DFT results

| Crystal | Symmetry | Method | Remark | Calculated reach of empty surface states into the gap [eV] | Calculated reach of filled surface states into the gap [eV] | Calculated part of the gap that surface states fill [eV] |
|---|---|---|---|---|---|---|
| Sn3WO6 | C2/c | a search for surface states (r²SCAN) | - | 0.00 | 0.00 | 0.00 |
| V3LaO9 | P21/m, no. 11 | a search for surface states (r²SCAN) | may differ on a face or cut of like energy | 0.00 | 0.20 | 0.20 |
| Mg2GaPN4 | I-4 | a search for surface states (r²SCAN) | - | 0.94 | 1.09 | 2.03 |
| Cd5TeS4 | I-4m2, no. 119 | a search for surface states (r²SCAN) | may differ on a face or cut of like energy | 0.00 | 0.00 | 0.00 |
| GaBiO3 | Pcca, no. 54 | a search for surface states (r²SCAN) | - | 0.00 | 0.01 | 0.01 |
| ZnCd4S5 | R3m, no. 160 | a search for surface states (r²SCAN) | - | 0.00 | 0.00 | 0.00 |
| In2SiTe6 | C2/c, no. 15 | a search for surface states (r²SCAN+rVV10) | may differ on a face or cut of like energy | 0.00 | 0.00 | 0.00 |
| Cd3Mg2Se5 | I-4m2, no. 119 | a search for surface states (r²SCAN+rVV10) | may differ on a face or cut of like energy | 0.00 | 0.09 | 0.09 |
| Cd2GeSiAs4 | I-4, no. 82 | a search for surface states (r²SCAN) | may differ on a face or cut of like energy | 0.00 | 0.00 | 0.00 |
| InScS2 | P63/mmc, no. 194 | a search for surface states (r²SCAN) | - | 0.00 | 0.00 | 0.00 |
| orthorhombic cadmium diphosphide | - | a search for surface states (r²SCAN) | - | 0.00 | 0.00 | 0.00 |
| Zn2CdTe2S | Cmc21, no. 36 | a search for surface states (r²SCAN+rVV10) | may differ on a face or cut of like energy | 0.00 | 0.00 | 0.00 |